Calculated properties

compound & symmetry & method & cell volume per atom [A^3/atom] \\
\hline
Zr2SeS & Ama2 & GFN1-xTB (tight binding) & 21.2 \\